Computed values

orthorhombic ZnEuKTe3 (space group Cmcm) was studied in r2SCAN+rVV10, where its quadrupole coupling size (Eu) equals 21.9 MHz, its highest NQR line (Eu) equals 6.34 MHz, its field gradient Vzz (Zn) equals -2.57 ×10²¹ V/m², its field gradient's asymmetry (Zn) equals 0.52, its quadrupole coupling size (Zn) equals 7.58 MHz and its highest NQR line (Zn) equals 2.17 MHz.
Sc2HfRu2 (space group Cmmm) was studied in r2SCAN, where its quadrupole coupling size (Hf) equals 470 MHz, its highest NQR line (Hf) equals 101 MHz, its field gradient Vzz (Ru) equals 4.37 ×10²¹ V/m², its field gradient's asymmetry (Ru) equals 0.34, its quadrupole coupling size (Ru) equals 48.6 MHz and its highest NQR line (Ru) equals 14.3 MHz.
Cu6Ga2Al (space group C2/m) was studied in r2SCAN, where its quadrupole coupling size (Al) equals 1.75 MHz and its highest NQR line (Al) equals 0.524 MHz.
rhombohedral URbBr6 (space group R-3) was studied in r2SCAN+rVV10, where its quadrupole coupling size (Br) equals 83.3 MHz and its highest NQR line (Br) equals 42.5 MHz.